According to HSE06, Na2PuCl6 [C2/m] has a computed E_gap of 3.10 eV.
According to PET-MAD-S 1.6 (machine-learned potential), substitutional scandium on the hafnium site in Ga1 Hf2 Mn3 [R-3m] (1 out of 8) has a substitution energy of 0.27 eV.
According to r2SCAN, substitutional niobium on the titanium site in Ag2 Cs2 S4 Ti1 [P4_2/mcm] (1 out of 4) has a unit-cell edge length a of 6.073 Å, a unit-cell parameter c of 13.81 Å, an average bond length at the dopant site (4 nearest neighbors) of 2.369 Å and a relative change in volume per atom of 0.599 %.
At the r2SCAN+D4 level, a neutral interstitial hydrogen atom in Al2 Zn13 [R-3m] (30-atom simulation cell, Al-rich chemical potentials) shows a defect formation enthalpy ΔHf of 1.37 eV.
According to PBEsol, substitutional oxygen on the nitrogen site in Mg1 N1 Sr3 [Pm-3m] (1 out of 8) has a DOS within ~0.4 eV of EF of 0.792 states/eV per atom.
At the r2SCAN+D4 level, the (100) surface of Mg2ZnS2Se [Cmc21] (6.0 Å film) shows a surface formation energy of 0.74 J/m².
At the vdW-DF2 level, Mn1 Pd10 [C2/m] (remark: doubtful: it includes the strain energy of another functional's geometry) shows an enthalpy of formation of 0.02 eV atom⁻¹.
According to LDA, a (001)-oriented Ag4 Se5 Sn1 surface [I4/m] (thickness t = 8.2 Å) (remark: doubtful: it includes the strain energy of another functional's geometry) has a surface formation energy of 0.59 J/m².
At the HSE06 level, Ga3 N1 P1 Sb1 [P3m1] shows a DOS within ~0.2 eV of EF of 0.115 states/eV per atom.
According to PBEsol, Ag4Cu4PO5 [C2] (close pair) (remark: doubtful: the reference from which the result counts may be unsound) has a pair interaction energy (negative = attractive) of -0.873 eV.
At the GLLB-SC level, S1 Te2 Zn3 [Cc] shows a computed E_gap of 2.02 eV.
According to PET-OMat-S (machine-learned potential), Ga1 In2 Te3 [C2/m] has a V/N of 29.7 Å³/atom.
According to PBEsol+DMFT, the (100) surface of TiPdAu2 [Pmmn] (7.0 Å film) has a max. long-lived d moment (PM state) of 0.466 μB, a maximum equal-time d-shell moment of 1.693 μB and a m*/m_band of 1.322.
At the HSE06+D3 level, I6 Na2 Te1 [R-3] shows a computed E_gap of 2.74 eV.
According to GW (G0W0@r2SCAN), substitutional zirconium on the scandium site (site 1 of 2) in Ge1 Mg1 O6 Sc2 [R3] (1 out of 14) has a computed maximum gap around the Fermi energy of 5.140 eV.
At the r2SCAN level, substitutional cadmium on the copper site (6-fold site) in Cu1 Fe1 Se2 [P-42m] (1 out of 8) shows a unit-cell edge length a of 5.552 Å, a unit-cell parameter c of 5.586 Å, an average bond length at the dopant site (6 nearest neighbors) of 2.733 Å and a relative change in volume per atom of 3.319 %.
According to r2SCAN, a neutral Pb vacancy (site 1 of 3) in Pb3Sn3S4Se2 [P3m1] (36-atom cell) (remark: doubtful: the cells may differ in a second way, such as a distortion that only some of them made, so their differences needn't come from the stated change) has a greatest distance moved by any host atom of 0.285 Å.
According to HSE06, a (010)-oriented Cd1 O4 U1 surface [Cmmm] (thickness t = 14.1 Å) has a surface formation energy of 0.34 J/m².
According to optPBE-vdW, a (110)-oriented Ca1 Sb2 Zn2 surface [Amm2] (thickness t = 12.2 Å) (remark: doubtful: it includes the strain energy of another functional's geometry) has a surface formation energy of 0.66 J/m².
According to mTASK, a (010)-oriented Al2 In1 P2 Sb1 surface [Imm2] (thickness t = 12.4 Å) has a computed E_gap of 0.91 eV.
According to PBEsol, a (001)-oriented B3 Fe4 surface [C2/c] (thickness t = 7.4 Å) has a net magnetization of 0.88 Bohr magnetons per atom.
According to GW (G0W0@r2SCAN), a neutral Se-on-Te antisite (site 4 of 4) in MgZn5Se2Te4 [P3m1] (36-atom cell) has a computed maximum gap around the Fermi energy of 2.041 eV and a computed HOMO-LUMO gap of 2.041 eV.
At the SevenNet-0 (machine-learned potential) level, substitutional copper on the zinc site in Ca3 Ni7 Zn2 [C2/m] (1 out of 6) shows a substitution energy of 0.44 eV.
At the PBEsol level, Ca1 Cd1 O6 Te1 Zn1 [R3] shows a crystallographic density Dx of 5.877 g/cc, a nearest-neighbor distance averaged over all atoms of 2.012 Å, a unit-cell edge length a of 5.521 Å, a unit-cell parameter c of 14.17 Å, an average bond length from Zn to its 3 closest atoms of 2.077 Å and an average bond length from Cd to its 3 closest atoms of 2.152 Å.